Relaxed structures from a DFT study of Sc on Si's site at the Si core of the basal 90° Shockley partial in SiC (P63mc)

They can include metastable forms and reference structures, such as a clean host or a free molecule. Learned potentials proposed many of the starting structures, and made any amorphous part.

The defect in the dipole's cell (C448ScSi447, net moment 1 μB), relaxed in r2SCAN:
896
Lattice="19.5304 -20.1947 -1.4829 17.7455 20.1947 1.5496 0 0 12.3107" pbc="T T T"
C 7.013 -2.978 -0.084
Si 5.336 -2.252 -0.104
C 19.106 -17.969 -0.034
Si 20.904 -17.344 -0.036
C 20.984 -15.45 -0.011
C 15.689 -15.425 -0.013
Si 17.464 -14.801 -0.008
Si 22.777 -14.825 -0.005
C 17.498 -12.909 0.013
C 22.814 -12.92 0.021
Si 15.736 -12.276 0.015
Si 21.041 -12.285 0.02
Si 26.389 -12.312 0.044
C 10.428 -10.415 0.025
C 15.734 -10.397 0.034
C 21.05 -10.391 0.04
C 26.4 -10.394 0.049
Si 13.962 -9.779 0.034
Si 19.271 -9.76 0.041
Si 24.619 -9.744 0.048
C 8.647 -7.951 0.006
Si 10.419 -7.356 0.038
C 31.829 -5.324 0.029
Si 6.936 -4.851 -0.033
Si 28.184 -4.585 0.025
C 33.767 -2.815 0
C 28.178 -2.611 -0.024
Si 32.006 -2.158 -0.011
C 13.938 -7.901 0.053
C 19.246 -7.865 0.061
C 24.615 -7.83 0.063
C 29.981 -7.834 0.052
Si 15.693 -7.259 0.061
Si 21.018 -7.23 0.065
Si 26.401 -7.176 0.065
C 10.411 -5.508 0.062
C 15.639 -5.376 0.086
C 20.958 -5.34 0.089
C 26.387 -5.263 0.083
Si 12.137 -4.819 0.085
Si 17.386 -4.728 0.091
Si 22.726 -4.686 0.093
C 12.081 -2.934 0.133
C 17.268 -2.835 0.115
C 22.572 -2.793 0.14
Si 15.475 -2.219 0.125
Si 20.769 -2.188 0.127
Si 26.183 -2.079 0.145
C 20.568 -0.301 0.138
Si 18.763 0.324 0.129
Si 10.319 -2.407 0.156
C 15.25 -0.333 0.153
Si 13.424 0.279 0.199
Si 24.041 0.376 0.197
C 25.839 -0.208 0.309
C 9.895 -0.573 0.452
C 8.309 -0.557 1.1
C 29.626 -0.199 1.309
C 4.442 -2.874 1.446
Si 7.891 -2.39 1.442
Si 2.719 -2.213 1.449
C 2.933 -0.317 1.411
Si 4.761 0.295 1.364
Si 31.416 0.383 1.431
C 4.939 2.185 1.428
Si 6.778 2.769 1.437
Si 18.247 -17.332 1.507
C 23.657 -15.47 1.53
C 18.328 -15.442 1.527
Si 14.833 -14.777 1.529
Si 20.111 -14.811 1.531
Si 7.767 -7.349 1.538
C 7.78 -5.494 1.521
C 31.011 -2.762 1.526
Si 34.688 -2.188 1.528
Si 29.212 -2.061 1.488
C 34.888 -0.292 1.492
Si 36.69 0.334 1.501
C 31.589 2.273 1.503
Si 33.363 2.881 1.514
Si 28.165 3.022 1.533
C 6.82 4.677 1.493
C 28.178 4.87 1.544
Si 29.948 5.452 1.542
C 12.209 9.775 1.549
Si 10.432 10.434 1.543
Si 15.778 10.406 1.549
C 15.804 12.308 1.528
C 21.101 12.285 1.533
Si 17.588 12.931 1.526
Si 22.872 12.889 1.535
Si 12.249 12.969 1.528
C 17.651 14.824 1.504
C 22.91 14.765 1.51
Si 14.113 15.481 1.504
Si 19.44 15.452 1.499
C 19.562 17.35 1.468
Si 17.82 17.995 1.469
C 14.856 -12.895 1.55
C 20.15 -12.913 1.555
C 25.488 -12.944 1.575
Si 13.091 -12.271 1.553
Si 18.383 -12.282 1.556
Si 23.712 -12.293 1.566
C 13.086 -10.406 1.569
C 18.386 -10.395 1.576
C 23.724 -10.388 1.582
Si 11.312 -9.806 1.567
Si 16.612 -9.765 1.577
Si 21.942 -9.752 1.583
Si 27.292 -9.747 1.592
C 11.3 -7.945 1.578
C 16.584 -7.876 1.597
C 21.926 -7.849 1.601
C 27.299 -7.822 1.599
Si 13.051 -7.298 1.593
Si 18.348 -7.243 1.603
Si 23.706 -7.205 1.604
Si 29.084 -7.174 1.586
C 13.015 -5.425 1.62
C 18.287 -5.356 1.626
C 23.662 -5.304 1.624
C 29.099 -5.239 1.571
Si 9.542 -4.916 1.602
Si 14.748 -4.752 1.63
Si 20.045 -4.713 1.631
Si 30.932 -4.665 1.559
Si 25.446 -4.64 1.628
C 10.508 2.085 1.648
C 21.244 2.232 1.647
C 26.429 2.397 1.644
Si 12.302 2.769 1.647
Si 17.697 2.838 1.641
Si 22.98 2.881 1.646
C 12.236 4.672 1.604
C 17.612 4.727 1.612
C 22.917 4.766 1.613
Si 8.626 5.288 1.56
Si 14.019 5.331 1.603
Si 19.376 5.366 1.608
Si 24.657 5.44 1.601
C 8.636 7.22 1.554
C 13.992 7.238 1.578
C 19.339 7.259 1.584
C 24.64 7.308 1.581
C 29.953 7.32 1.561
Si 12.205 7.863 1.568
Si 17.558 7.88 1.578
Si 22.866 7.899 1.581
Si 28.179 7.923 1.565
C 17.552 9.771 1.556
C 22.856 9.77 1.563
Si 21.089 10.399 1.556
Si 26.397 10.382 1.567
C 9.557 -3.086 1.667
C 14.645 -2.86 1.662
C 19.912 -2.82 1.661
C 25.346 -2.74 1.693
Si 12.864 -2.26 1.682
Si 18.112 -2.202 1.658
Si 23.471 -2.159 1.668
C 17.913 -0.315 1.67
C 23.21 -0.275 1.719
Si 16.101 0.309 1.683
Si 21.41 0.339 1.681
C 15.934 2.202 1.65
C 12.573 -0.377 1.764
Si 10.703 0.186 1.892
Si 26.618 0.55 1.886
Si 7.493 0.208 2.747
Si 28.83 0.543 2.808
C 5.621 -0.358 2.874
C 19.103 -17.969 3.044
Si 20.903 -17.344 3.042
Si 6.936 -4.851 3.045
C 7.013 -2.978 2.993
Si 5.336 -2.252 2.973
C 32.242 -0.266 2.982
Si 2.076 0.323 2.959
Si 34.04 0.348 3.024
C 7.685 2.106 2.967
C 2.242 2.214 2.981
C 29.009 2.392 3.047
Si 4.057 2.828 2.976
Si 30.768 2.942 3.047
Si 5.93 5.334 3.033
C 14.987 14.837 3.045
C 20.294 14.808 3.043
Si 22.074 15.423 3.04
Si 16.788 15.464 3.04
C 16.911 17.362 3.016
C 20.984 -15.451 3.066
C 15.688 -15.426 3.064
Si 17.463 -14.801 3.069
Si 22.777 -14.825 3.073
C 17.498 -12.909 3.091
C 22.814 -12.92 3.099
Si 15.736 -12.276 3.093
Si 21.041 -12.285 3.098
Si 26.389 -12.313 3.122
C 10.428 -10.416 3.103
C 15.734 -10.398 3.112
C 21.051 -10.39 3.117
C 26.399 -10.397 3.127
Si 13.961 -9.779 3.112
Si 19.271 -9.759 3.119
Si 24.619 -9.745 3.125
C 8.647 -7.951 3.084
C 13.938 -7.901 3.13
C 19.247 -7.864 3.138
C 24.615 -7.828 3.14
C 29.978 -7.829 3.125
Si 10.419 -7.356 3.116
Si 15.693 -7.259 3.139
Si 21.02 -7.229 3.143
Si 26.401 -7.178 3.14
C 10.411 -5.508 3.14
C 31.822 -5.321 3.1
Si 28.182 -4.581 3.107
C 33.747 -2.813 3.067
C 28.175 -2.604 3.07
Si 31.975 -2.157 3.052
C 34.207 2.238 3.05
Si 9.544 2.693 3.139
C 9.527 4.627 3.118
C 14.934 4.71 3.149
C 25.542 4.837 3.139
C 30.812 4.815 3.074
Si 11.32 5.296 3.132
Si 16.707 5.353 3.145
Si 22.026 5.385 3.146
Si 27.298 5.468 3.093
C 11.311 7.219 3.109
C 16.671 7.252 3.12
C 21.994 7.271 3.123
C 27.294 7.328 3.102
Si 9.53 7.864 3.093
Si 14.885 7.871 3.114
Si 20.218 7.885 3.119
Si 25.518 7.916 3.115
C 9.538 9.785 3.081
C 14.885 9.77 3.092
C 20.208 9.769 3.098
C 25.511 9.775 3.107
Si 13.108 10.413 3.085
Si 18.439 10.404 3.091
Si 23.737 10.388 3.099
C 13.134 12.324 3.068
C 18.461 12.299 3.068
C 23.74 12.261 3.079
Si 14.926 12.941 3.064
Si 20.236 12.919 3.067
C 15.638 -5.376 3.164
C 20.962 -5.337 3.165
C 26.385 -5.258 3.153
Si 12.137 -4.818 3.163
Si 17.385 -4.728 3.169
Si 22.733 -4.69 3.171
C 12.081 -2.934 3.211
C 17.263 -2.835 3.194
C 22.606 -2.797 3.203
Si 10.319 -2.407 3.234
Si 15.472 -2.219 3.203
Si 20.779 -2.188 3.197
Si 26.222 -2.074 3.206
C 15.249 -0.333 3.231
C 20.567 -0.302 3.215
Si 18.762 0.323 3.207
C 13.242 2.171 3.199
C 18.601 2.216 3.184
C 23.862 2.264 3.191
Si 15.016 2.818 3.184
Si 20.352 2.853 3.18
Si 25.564 2.976 3.175
C 20.272 4.739 3.152
Si 13.423 0.279 3.276
Si 24.038 0.371 3.269
C 25.834 -0.215 3.375
C 9.895 -0.573 3.53
C 8.309 -0.557 4.178
C 29.622 -0.202 4.383
Si 4.761 0.294 4.441
C 4.442 -2.875 4.525
Si 7.891 -2.39 4.519
Si 2.72 -2.213 4.527
C 2.934 -0.317 4.488
Si 31.41 0.383 4.502
C 4.939 2.185 4.506
Si 6.778 2.769 4.515
C 19.564 17.35 4.546
Si 17.823 17.995 4.546
C 18.01 19.892 4.522
Si 18.246 -17.332 4.585
C 23.657 -15.47 4.608
C 18.327 -15.442 4.605
Si 14.832 -14.778 4.606
Si 20.11 -14.811 4.609
C 14.855 -12.896 4.628
C 20.15 -12.913 4.632
Si 13.09 -12.272 4.63
Si 18.382 -12.283 4.633
Si 23.712 -12.293 4.644
C 13.086 -10.407 4.647
Si 11.312 -9.806 4.645
Si 7.767 -7.349 4.616
C 7.78 -5.494 4.599
C 29.1 -5.242 4.645
Si 30.932 -4.667 4.634
C 31.011 -2.764 4.601
Si 34.685 -2.188 4.596
Si 29.213 -2.065 4.574
C 34.878 -0.292 4.57
Si 36.686 0.334 4.579
C 31.587 2.272 4.578
Si 33.361 2.881 4.59
Si 28.165 3.021 4.603
C 6.82 4.677 4.571
C 28.178 4.868 4.621
Si 8.626 5.288 4.638
Si 29.948 5.451 4.618
C 8.636 7.218 4.631
C 29.953 7.319 4.638
Si 12.204 7.863 4.646
Si 28.179 7.922 4.642
C 12.209 9.775 4.626
C 17.552 9.77 4.634
C 22.857 9.769 4.64
Si 10.431 10.435 4.618
Si 15.779 10.405 4.627
Si 21.089 10.398 4.633
Si 26.397 10.382 4.645
C 15.806 12.307 4.605
C 21.101 12.284 4.611
Si 17.589 12.931 4.603
Si 22.873 12.888 4.612
Si 12.247 12.97 4.602
C 17.653 14.823 4.581
C 22.911 14.765 4.588
Si 14.108 15.482 4.577
Si 19.441 15.452 4.577
C 25.488 -12.944 4.654
C 18.386 -10.395 4.653
C 23.724 -10.388 4.66
Si 16.612 -9.765 4.655
Si 21.941 -9.753 4.66
Si 27.293 -9.748 4.669
C 11.3 -7.945 4.655
C 16.584 -7.876 4.674
C 21.926 -7.849 4.679
C 27.3 -7.823 4.674
Si 13.051 -7.298 4.671
Si 18.348 -7.243 4.68
Si 23.706 -7.206 4.684
Si 29.084 -7.177 4.661
C 13.015 -5.425 4.698
C 18.287 -5.356 4.702
C 23.662 -5.306 4.704
Si 9.542 -4.916 4.68
Si 14.748 -4.752 4.707
Si 20.046 -4.713 4.708
Si 25.447 -4.646 4.702
C 9.557 -3.086 4.744
C 14.645 -2.86 4.74
C 19.914 -2.821 4.729
C 25.35 -2.745 4.716
Si 18.113 -2.202 4.731
Si 23.474 -2.162 4.745
C 17.912 -0.316 4.747
C 10.508 2.085 4.726
C 15.934 2.202 4.728
C 21.244 2.231 4.724
C 26.428 2.394 4.714
Si 12.302 2.769 4.725
Si 17.697 2.838 4.718
Si 22.98 2.881 4.722
C 12.236 4.672 4.681
C 17.612 4.727 4.689
C 22.918 4.765 4.689
Si 14.019 5.331 4.681
Si 19.376 5.366 4.685
Si 24.659 5.436 4.675
C 13.992 7.238 4.656
C 19.338 7.259 4.661
C 24.642 7.304 4.657
Si 17.558 7.879 4.656
Si 22.867 7.898 4.658
Si 12.864 -2.26 4.76
C 12.573 -0.377 4.842
C 23.209 -0.278 4.793
Si 16.101 0.309 4.76
Si 21.408 0.339 4.758
Si 26.609 0.548 4.943
Si 10.703 0.186 4.97
Si 7.493 0.208 5.825
Si 28.819 0.542 5.868
C 5.621 -0.358 5.952
Si 2.076 0.322 6.035
C 7.685 2.106 6.045
C 19.104 -17.97 6.12
Si 20.903 -17.344 6.119
C 20.984 -15.451 6.144
C 15.687 -15.426 6.142
Si 17.463 -14.801 6.147
Si 6.936 -4.851 6.123
C 7.013 -2.978 6.071
C 33.763 -2.813 6.135
Si 5.336 -2.252 6.051
Si 31.999 -2.161 6.117
C 32.222 -0.265 6.064
Si 34.035 0.351 6.105
C 2.242 2.214 6.059
C 34.203 2.239 6.128
C 29.007 2.386 6.12
Si 4.057 2.828 6.053
Si 30.766 2.942 6.12
Si 5.93 5.334 6.111
C 13.134 12.324 6.142
C 18.461 12.299 6.146
Si 14.926 12.941 6.139
Si 20.237 12.919 6.145
C 14.987 14.838 6.117
C 20.294 14.808 6.121
Si 22.074 15.423 6.118
Si 16.787 15.464 6.114
C 16.909 17.363 6.087
Si 22.777 -14.825 6.151
C 17.498 -12.909 6.169
C 22.814 -12.92 6.177
Si 15.735 -12.277 6.17
Si 21.041 -12.286 6.175
Si 26.389 -12.312 6.2
C 10.428 -10.416 6.18
C 15.734 -10.398 6.189
C 21.05 -10.392 6.194
C 26.4 -10.395 6.206
Si 13.961 -9.779 6.189
Si 19.271 -9.76 6.196
Si 24.619 -9.746 6.203
C 8.647 -7.951 6.161
C 13.938 -7.901 6.208
C 19.246 -7.865 6.216
C 24.615 -7.831 6.218
C 29.981 -7.837 6.197
Si 10.419 -7.356 6.194
Si 15.693 -7.259 6.216
Si 21.018 -7.231 6.222
Si 26.401 -7.18 6.216
C 10.411 -5.508 6.218
C 15.639 -5.376 6.241
C 20.959 -5.34 6.242
C 26.388 -5.269 6.224
C 31.829 -5.325 6.171
Si 12.137 -4.819 6.241
Si 17.386 -4.728 6.246
Si 28.185 -4.592 6.186
C 28.184 -2.618 6.156
Si 9.544 2.693 6.216
Si 25.565 2.979 6.243
C 9.527 4.627 6.195
C 14.934 4.71 6.226
C 20.273 4.74 6.229
C 25.543 4.836 6.215
C 30.81 4.814 6.152
Si 11.32 5.296 6.21
Si 16.708 5.353 6.223
Si 22.026 5.387 6.223
Si 27.3 5.466 6.171
C 11.311 7.219 6.187
C 16.671 7.252 6.198
C 21.994 7.272 6.2
C 27.295 7.325 6.18
Si 9.53 7.864 6.17
Si 14.885 7.871 6.192
Si 20.218 7.885 6.196
Si 25.519 7.914 6.192
C 9.538 9.784 6.157
C 14.885 9.77 6.169
C 20.208 9.769 6.176
C 25.511 9.774 6.185
Si 13.108 10.413 6.162
Si 18.439 10.404 6.169
Si 23.738 10.387 6.177
C 23.74 12.26 6.157
Si 22.728 -4.689 6.251
C 12.081 -2.934 6.289
C 17.268 -2.835 6.271
C 22.58 -2.795 6.268
Si 10.319 -2.407 6.312
Si 15.475 -2.219 6.281
Si 20.772 -2.189 6.268
Si 26.196 -2.101 6.268
C 15.25 -0.334 6.308
C 20.567 -0.302 6.293
Si 18.763 0.323 6.285
Si 24.022 0.376 6.343
C 13.243 2.171 6.277
C 18.6 2.216 6.261
C 23.863 2.267 6.269
Si 15.016 2.818 6.262
Si 20.351 2.853 6.257
C 25.828 -0.221 6.438
Si 13.424 0.279 6.354
C 9.895 -0.573 6.608
C 8.309 -0.557 7.256
C 29.557 -0.206 7.474
Si 4.761 0.294 7.519
C 4.441 -2.874 7.602
C 31.07 -2.763 7.649
Si 7.89 -2.39 7.597
Si 2.718 -2.213 7.604
Si 29.279 -2.106 7.647
C 2.934 -0.317 7.565
C 34.882 -0.292 7.644
Si 31.408 0.396 7.592
C 4.939 2.185 7.584
Si 6.778 2.769 7.593
C 6.82 4.677 7.648
C 19.562 17.35 7.623
Si 17.82 17.995 7.622
C 18.01 19.892 7.598
Si 18.247 -17.332 7.662
C 23.657 -15.47 7.685
C 18.328 -15.442 7.682
Si 14.832 -14.779 7.686
Si 20.111 -14.811 7.686
C 14.854 -12.897 7.706
C 20.15 -12.913 7.71
C 25.488 -12.944 7.731
Si 13.091 -12.271 7.708
Si 18.382 -12.283 7.711
Si 23.713 -12.292 7.722
C 13.086 -10.407 7.724
C 18.386 -10.395 7.731
C 23.725 -10.387 7.739
Si 11.312 -9.806 7.722
Si 16.612 -9.765 7.732
Si 21.94 -9.755 7.738
Si 27.291 -9.742 7.749
C 11.3 -7.945 7.733
Si 7.767 -7.349 7.694
Si 13.052 -7.298 7.749
Si 29.091 -7.184 7.733
C 7.78 -5.494 7.676
C 29.119 -5.268 7.708
Si 30.945 -4.668 7.704
C 25.237 -2.808 7.669
Si 34.684 -2.188 7.675
Si 36.688 0.334 7.654
C 31.579 2.276 7.659
Si 33.361 2.883 7.669
Si 28.169 3.014 7.678
C 28.179 4.86 7.701
Si 8.626 5.288 7.716
Si 29.947 5.449 7.696
C 8.636 7.219 7.709
C 13.992 7.238 7.733
C 19.339 7.259 7.739
C 24.642 7.303 7.735
C 29.953 7.317 7.716
Si 12.205 7.862 7.724
Si 17.558 7.88 7.734
Si 22.867 7.897 7.735
Si 28.179 7.922 7.72
C 12.21 9.774 7.703
C 17.552 9.771 7.711
C 22.857 9.768 7.718
Si 10.433 10.433 7.694
Si 15.778 10.406 7.705
Si 21.089 10.398 7.711
Si 26.397 10.381 7.722
C 15.804 12.308 7.683
C 21.101 12.284 7.689
Si 17.588 12.931 7.681
Si 22.873 12.888 7.69
Si 12.249 12.968 7.677
C 17.651 14.824 7.658
C 22.911 14.764 7.666
Si 14.112 15.482 7.65
Si 19.44 15.452 7.654
C 16.584 -7.876 7.752
C 21.922 -7.856 7.757
C 27.299 -7.812 7.756
Si 18.348 -7.243 7.758
Si 23.7 -7.213 7.762
C 13.016 -5.425 7.775
C 18.288 -5.356 7.78
C 23.648 -5.327 7.782
Si 9.542 -4.917 7.758
Si 14.748 -4.752 7.785
Si 20.046 -4.714 7.786
Si 25.42 -4.644 7.753
C 9.557 -3.086 7.822
C 14.646 -2.86 7.817
C 19.921 -2.82 7.81
Si 12.864 -2.26 7.837
Si 18.117 -2.202 7.811
Si 23.471 -2.171 7.807
C 17.914 -0.316 7.826
Si 16.102 0.309 7.838
Si 21.412 0.339 7.836
C 10.508 2.085 7.804
C 15.935 2.202 7.806
C 21.244 2.232 7.801
C 26.436 2.394 7.785
Si 12.302 2.769 7.803
Si 17.697 2.838 7.796
Si 22.977 2.89 7.8
C 12.236 4.672 7.759
C 17.613 4.727 7.767
C 22.916 4.77 7.764
Si 14.02 5.331 7.759
Si 19.376 5.366 7.763
Si 24.66 5.435 7.753
C 12.574 -0.377 7.92
C 23.217 -0.275 7.875
Si 10.703 0.186 8.047
Si 26.513 0.56 7.999
Si 7.493 0.208 8.902
C 5.621 -0.359 9.029
Si 28.898 0.539 9.028
C 7.012 -2.978 9.149
Si 5.335 -2.252 9.129
C 32.235 -0.265 9.136
Si 2.076 0.322 9.113
C 7.685 2.106 9.122
C 2.242 2.214 9.136
Si 4.057 2.828 9.131
C 19.105 -17.969 9.198
Si 20.903 -17.344 9.197
C 20.984 -15.45 9.222
C 15.689 -15.425 9.22
Si 17.464 -14.801 9.225
Si 22.777 -14.825 9.228
C 17.498 -12.909 9.246
Si 15.736 -12.277 9.248
C 8.647 -7.951 9.239
Si 6.936 -4.851 9.2
C 33.761 -2.813 9.222
C 28.494 -2.719 9.205
Si 31.996 -2.162 9.205
Si 34.041 0.349 9.178
C 34.205 2.239 9.205
C 28.993 2.378 9.211
Si 30.768 2.941 9.21
C 30.807 4.811 9.232
Si 5.93 5.335 9.188
Si 27.299 5.467 9.25
Si 9.53 7.866 9.248
C 9.538 9.789 9.236
C 14.884 9.771 9.247
Si 13.107 10.414 9.24
Si 18.439 10.404 9.247
C 13.132 12.326 9.221
C 18.46 12.3 9.224
C 23.74 12.26 9.234
Si 14.924 12.943 9.217
Si 20.236 12.919 9.223
C 14.985 14.84 9.196
C 20.293 14.808 9.199
Si 22.073 15.423 9.196
Si 16.786 15.465 9.193
C 16.908 17.363 9.167
C 22.814 -12.92 9.255
Si 21.041 -12.286 9.253
Si 26.389 -12.312 9.277
C 10.428 -10.415 9.258
C 15.734 -10.398 9.267
C 21.049 -10.393 9.273
C 26.4 -10.395 9.283
Si 13.961 -9.779 9.267
Si 19.27 -9.76 9.274
Si 24.622 -9.741 9.281
C 13.938 -7.901 9.285
C 19.245 -7.865 9.294
C 24.62 -7.821 9.296
C 29.98 -7.832 9.28
Si 10.419 -7.356 9.271
Si 15.693 -7.259 9.294
Si 21.017 -7.231 9.299
Si 26.405 -7.148 9.298
C 10.411 -5.508 9.295
C 15.639 -5.376 9.319
C 20.958 -5.34 9.32
C 31.826 -5.319 9.254
C 26.396 -5.198 9.311
Si 12.137 -4.819 9.318
Si 17.387 -4.728 9.324
Si 22.73 -4.695 9.327
Si 28.263 -4.592 9.257
C 17.268 -2.835 9.348
C 18.601 2.216 9.339
C 23.849 2.288 9.346
Si 9.544 2.693 9.294
Si 15.017 2.818 9.339
Si 20.352 2.853 9.335
Si 25.565 2.971 9.344
C 9.527 4.627 9.273
C 14.934 4.71 9.304
C 20.273 4.74 9.307
C 25.545 4.833 9.292
Si 11.32 5.297 9.288
Si 16.708 5.353 9.3
Si 22.026 5.387 9.302
C 11.31 7.22 9.265
C 16.671 7.252 9.276
C 21.994 7.271 9.278
C 27.295 7.326 9.257
Si 14.885 7.872 9.269
Si 20.218 7.885 9.274
Si 25.519 7.915 9.269
C 20.208 9.769 9.253
C 25.511 9.774 9.262
Si 23.738 10.387 9.254
C 12.081 -2.934 9.366
C 22.605 -2.8 9.357
Si 10.319 -2.407 9.39
Si 15.476 -2.219 9.358
Si 20.785 -2.19 9.352
Sc 26.358 -2.187 9.374
C 15.25 -0.334 9.386
C 20.571 -0.302 9.372
Si 13.424 0.279 9.432
Si 18.765 0.323 9.362
Si 24.032 0.404 9.426
C 13.243 2.171 9.355
C 25.84 -0.081 9.551
C 9.896 -0.573 9.685
C 8.309 -0.557 10.333
C 2.934 -0.317 10.643
C 29.641 -0.211 10.564
Si 4.761 0.294 10.596
Si 18.249 -17.332 10.74
C 4.441 -2.874 10.68
Si 7.89 -2.39 10.674
Si 2.718 -2.213 10.682
Si 29.297 -2.095 10.725
C 34.884 -0.292 10.722
Si 36.689 0.334 10.732
Si 31.435 0.386 10.675
C 4.939 2.185 10.661
C 31.588 2.273 10.738
Si 6.778 2.769 10.67
Si 33.365 2.883 10.748
C 6.82 4.678 10.726
C 17.65 14.825 10.736
C 22.91 14.764 10.743
Si 14.111 15.483 10.732
Si 19.44 15.453 10.732
C 19.561 17.35 10.701
Si 17.819 17.995 10.701
C 18.01 19.892 10.675
C 23.657 -15.47 10.763
C 18.329 -15.441 10.76
Si 14.834 -14.776 10.764
Si 20.111 -14.811 10.764
C 14.856 -12.895 10.784
C 20.15 -12.913 10.788
C 25.488 -12.944 10.809
Si 13.091 -12.271 10.786
Si 18.383 -12.283 10.789
Si 23.713 -12.292 10.799
C 13.087 -10.406 10.802
C 18.386 -10.395 10.809
C 23.725 -10.386 10.815
Si 11.312 -9.806 10.8
Si 16.612 -9.765 10.81
Si 21.94 -9.755 10.815
Si 27.292 -9.742 10.824
C 11.3 -7.945 10.811
C 16.584 -7.876 10.83
C 21.922 -7.854 10.834
C 27.3 -7.811 10.83
Si 7.767 -7.349 10.771
Si 13.052 -7.298 10.826
Si 18.348 -7.243 10.836
Si 23.701 -7.21 10.838
Si 29.091 -7.18 10.824
C 7.78 -5.494 10.754
C 29.119 -5.261 10.816
Si 9.542 -4.917 10.835
Si 30.948 -4.668 10.799
C 31.076 -2.768 10.785
Si 34.685 -2.188 10.759
Si 28.162 3.03 10.78
C 12.236 4.672 10.837
C 17.613 4.727 10.844
C 22.917 4.771 10.847
C 28.181 4.874 10.778
Si 8.626 5.289 10.793
Si 14.02 5.331 10.836
Si 19.377 5.367 10.841
Si 24.66 5.436 10.832
Si 29.948 5.454 10.777
C 8.636 7.22 10.787
C 13.992 7.239 10.811
C 19.339 7.259 10.817
C 24.642 7.304 10.811
C 29.954 7.321 10.794
Si 12.204 7.863 10.801
Si 17.558 7.88 10.811
Si 22.867 7.897 10.813
Si 28.179 7.923 10.798
C 12.209 9.775 10.781
C 17.552 9.771 10.789
C 22.857 9.768 10.796
Si 10.433 10.436 10.774
Si 15.778 10.407 10.782
Si 21.089 10.398 10.789
Si 26.397 10.382 10.8
C 15.804 12.309 10.76
C 21.101 12.285 10.766
Si 17.587 12.931 10.758
Si 22.872 12.888 10.768
Si 12.247 12.971 10.757
C 13.016 -5.425 10.853
C 18.287 -5.356 10.859
C 23.647 -5.322 10.858
Si 14.748 -4.752 10.863
Si 20.046 -4.713 10.864
Si 25.414 -4.632 10.893
C 9.557 -3.086 10.899
C 14.646 -2.86 10.895
C 19.92 -2.82 10.889
Si 12.864 -2.26 10.915
Si 18.117 -2.202 10.888
Si 23.461 -2.168 10.922
C 17.914 -0.315 10.903
Si 16.102 0.309 10.915
Si 21.414 0.341 10.914
C 10.508 2.086 10.881
C 15.935 2.202 10.883
C 21.243 2.233 10.88
C 26.432 2.425 10.897
Si 12.302 2.77 10.88
Si 17.697 2.838 10.873
Si 22.977 2.889 10.882
C 12.574 -0.377 10.997
C 23.219 -0.275 10.953
C 25.216 -2.795 11.061
Si 10.703 0.186 11.125
Si 26.609 0.579 11.133
Si 7.493 0.208 11.98
C 5.621 -0.358 12.107
Si 28.835 0.545 12.057
C 32.253 -0.266 12.222
Si 2.077 0.322 12.191
C 7.685 2.106 12.2
C 2.242 2.214 12.214
Si 4.057 2.828 12.208
C 16.908 17.363 12.246
Si 34.048 0.349 12.26
C 34.209 2.239 12.283
C 29.013 2.393 12.285
Si 30.77 2.944 12.287
C 30.813 4.816 12.309
Si 5.93 5.335 12.266
Si 27.297 5.471 12.329
C 11.31 7.22 12.342
C 27.294 7.329 12.335
Si 9.53 7.867 12.326
Si 14.885 7.872 12.347
Si 25.518 7.915 12.348
C 9.538 9.789 12.314
C 14.884 9.771 12.325
C 20.208 9.769 12.331
C 25.511 9.775 12.34
Si 13.107 10.414 12.318
Si 18.439 10.404 12.324
Si 23.737 10.388 12.332
C 13.132 12.326 12.3
C 18.46 12.3 12.301
C 23.74 12.261 12.312
Si 14.924 12.943 12.296
Si 20.236 12.919 12.3
C 14.985 14.84 12.276
C 20.293 14.808 12.276
Si 22.073 15.423 12.273
Si 16.787 15.465 12.272
C 13.243 2.171 12.432
C 18.6 2.217 12.417
C 23.863 2.269 12.425
Si 9.544 2.694 12.372
Si 15.017 2.818 12.417
Si 20.351 2.853 12.414
Si 25.562 2.988 12.422
C 9.527 4.627 12.351
C 14.934 4.71 12.382
C 20.273 4.74 12.385
C 25.54 4.846 12.376
Si 11.319 5.297 12.365
Si 16.708 5.353 12.378
Si 22.026 5.388 12.381
C 16.671 7.252 12.353
C 21.994 7.272 12.357
Si 20.218 7.886 12.352
C 18.011 19.892 13.754
